First-principles data

* Ba₃Al₂Sn₂ (space group Immm), +0.8% (001) biaxial strain: AM05 D(E) averaged from about 0.2 eV below to about 0.2 eV above EF 0.379 states/eV per atom
* Ga₇PAs₆ (space group R3), using the In₇PAs₆ cell parameters: PBE0 (remark: doubtful: the run may have ended in a false, metastable or unconverged electronic or spin state) computed lowest direct bandgap 0.675 eV
* ordered Ge₀.₅Si₀.₅O₂ (space group C2), using the SnSiO₄ cell parameters: DFT-PBEsol electron effective mass 0.64 m_e
* D022 NbAl3 (space group I4/mmm), at 1.5 GPa: DFT-PBE (remark: doubtful) product of resistivity and electron mean free path along the c direction 62.17 10⁻¹⁶ Ω m²
* Pt₇NiGe₄Si₄ (space group Pm), +1.5% (001) biaxial strain: SCAN computed bandgap energy 0.00 eV
* MgNiGa₄ (space group I4/mcm): DFT-PBE formation energy per atom -0.19 eV atom⁻¹
* HfVS₂Se₂, nanosheet: DFT-PBE (remark: doubtful) magnetic moment per atom 0.18 Bohr magnetons per atom
* CdInGaO4 (space group R3m): DFT-r2SCAN computed bandgap energy 1.18 eV
* Ba2TiSnO6 (space group P4/mmm), +1.2% uniaxial strain along [001]: DFT-r2SCAN computed bandgap energy 2.21 eV
* LiCaTiH₆ (space group F-43m), using the LiSrTiH₆ cell parameters: WC computed bandgap energy 0.00 eV
* ordered In₀.₇₅Al₀.₂₅As (space group Cm), -1.5% (001) biaxial strain: HSE06@PBE computed bandgap energy 0.90 eV
* SrPd₂As₂ (space group I4/mmm), +2% (001) biaxial strain: DFT-PBEsol volume per atom 19.9 A^3/atom